First-principles data

compound; symmetry; system; theory; remark; substitutional energy [eV]
PtTe; R-3m; Au substituting for Pt, 1 in 14; PBE+D3(BJ); -; 0.6
kieserite-type MgH₂SeO₅; -; selenium-site tellurium (TeSe), substitution level 1/4; r²SCAN; doubtful: it includes the strain energy of another functional's geometry; -0.2
tetragonal MnCr₂S₄ (manganese thiochromite); I4₁/amd; manganese-site indium (InMn), substitution level 1/4; MACE-MPA-0 (machine-learned potential); -; 0.1
In5AlSb6; P1; Si substituting for In (site 1 of 5), 1 in 10; MACE-MPA-0 (machine-learned potential); -; 1.0
trigonal MgAuGa; P31m; gold-site copper (CuAu) (next to 6 Ga and 3 Mg), substitution level 1/9; GGA-PBEsol; -; 0.7
β-Ge3N4; P63/m; Se substituting for N (site 1 of 2), 1 in 16; GGA-PBEsol; doubtful; 3.5
hexagonal MoSeTe; P6̄m2; tellurium-site bismuth (BiTe), substitution level 1/8; PET-MAD-S 1.6+D3(BJ) (machine-learned potential); -; 0.9
B1 zirconium nitride; -; nitrogen-site oxygen (ON), substitution level 1/16; GGA-PBE; -; -1.5
orthorhombic Zr₃Co₂Ni₂Si₅; Pmm2; cobalt-site iron (FeCo) (next to 6 Si and 2 Zr), substitution level 1/4; GGA-PBE; -; 0.4
rhombohedral Ge₃Si₃N₈; R3; silicon-site gallium (GaSi), substitution level 1/6; GGA-PBE; -; 2.7
ZnO; P42/mnm; N substituting for O, 1 in 16; RPBE; doubtful: it includes the strain energy of another functional's geometry; 4.5
CuAu-I-type PtMn; -; manganese-site vanadium, substitution level 1/16; GGA-PBEsol; -; -0.3
monoclinic ScBAs₂; Cm; scandium-site cadmium (CdSc) (12-fold site), substitution level 1/9; GGA-PBE; -; 2.8
tetragonal TiN (titanium nitride); I4/mmm; nitrogen-site carbon (CN), (001)-oriented, in-plane biaxial strain of +0.75%, 1 of 16 sites doped; GGA-PBEsol; -; 1.8
hexagonal TaNbC₂; P6̄m2; niobium-site tungsten (WNb), substitution level 1/8; r²SCAN; -; 1.4
trigonal Ga₄Se₃S; P3m1; selenium-site antimony (SbSe) (site 2 of 3), substitution level 1/12; DFT-LDA; doubtful: it includes the strain energy of another functional's geometry; 2.1
Cs3TaO8; I-42m; F substituting for O (site 1 of 2), 1 in 16; GGA-PBEsol; -; -2.3
trigonal SnSi₂Ge₃; P3m1; tin-site aluminum (AlSn), substitution level 1/4; DFT-LDA; doubtful: it includes the strain energy of another functional's geometry; 0.1
triclinic Ga₄Al₄As₃Sb₅; P1; antimony-site phosphorus (PSb) (site 5 of 5), substitution level 1/10; SevenNet-0+D3(BJ) (machine-learned potential); -; -0.7
Pb2AlTaO6; P4/mmm; N substituting for O (next to 1 Al and 1 Ta), 1 in 18; GGA-PBE; -; 5.0
Heusler LiAg₂In; Fm3̄m; lithium-site manganese (MnLi), substitution level 1/8; GGA-PBEsol; -; 1.4
KO3Cl phase II; -; Rb replacing K, 1 of 7 replaced; r²SCAN; doubtful: it includes the strain energy of another functional's geometry; 0.0
trigonal Ga₄Te₃Se; P3m1; selenium-site bismuth (BiSe), substitution level 1/4; PBE+D3(BJ); -; 1.5
tetragonal SnSi₃; P4̄m2; tin-site arsenic (AsSn), substitution level 1/8; r²SCAN; doubtful: it includes the strain energy of another functional's geometry; 0.2
monoclinic TiPtSe₂Te₂; Pm; selenium-site sulfur (SSe) (next to 1 Pt and 2 Ti), substitution level 1/8; rev-vdW-DF2; -; -0.4
orthorhombic LaMnSi₂; Cmcm; lanthanum-site gadolinium (GdLa), (010)-oriented, in-plane biaxial strain of -1%, 1 of 8 sites doped; SevenNet-0 (machine-learned potential); -; -0.1
tetragonal YScPt₂Bi₂; P4̄m2; bismuth-site antimony (SbBi) (site 2 of 2), substitution level 1/8; r²SCAN+rVV10; -; -0.7
rock-salt sodium fluoride; -; sodium-site zinc (ZnNa), substitution level 1/16; GGA-PBEsol; doubtful; 3.9
Ca6As2Cl3Br3; P-4m2; Te substituting for Cl (site 2 of 2), 1 in 6; SevenNet-l3i5 (machine-learned potential); -; 2.4
AlGaP2; P-4m2; Se substituting for P, 1 in 16; r²SCAN; doubtful: it includes the strain energy of another functional's geometry; 0.8
monoclinic Au₂P₃; C2/m; phosphorus-site carbon (CP) (3-fold site), substitution level 1/18; PET-OMat-S (machine-learned potential); -; 1.6
wurtzite aluminum nitride; P6₃mc; nitrogen-site germanium (GeN), (0001)-oriented, in-plane biaxial strain of +2.4%, 1 of 24 sites doped; GGA-PBE; doubtful: it includes the strain energy of another functional's geometry; 7.7